| Crystal | Symmetry | Case | Method | Work function [eV] |
|---|---|---|---|---|
| 4H-BaRuO3 | P63/mmc | (10-10) surface | r2SCAN | 2.71 |
| Zr8C2O(001) surface | C2/m, No. 12 | - | r2SCAN+rVV10 | 3.89 |
| Mn2Fe3Ge(116) surface | I41/amd, No. 141 | - | r2SCAN | 4.49 |
| Ni3Sn(10-10) surface | P63/mmc, No. 194 | no spin | PBEsol | 4.52 |
| ScRhSb(110) surface | F-43m, No. 216 | - | r2SCAN | 3.98 |
| BaPdAs2(131) surface | Cmcm, No. 63 | - | r2SCAN | 3.58 |
| Chevrel phase LiMo6S8(10-11) surface | - | - | r2SCAN | 5.28 |
| Nb2W3Mo4(110) surface | I4/mmm, No. 139 | - | r2SCAN | 4.57 |
| MoPd | Pmma | (011) surface | r2SCAN | 4.58 |
| Hf4GaN2(10-10) surface | P63/mmc, No. 194 | - | r2SCAN | 3.87 |
| Sc5N4(10-17) surface | R-3m, No. 166 | - | r2SCAN | 2.83 |
| CaPt3Si2(001) surface | C2/m, No. 12 | - | r2SCAN | 3.07 |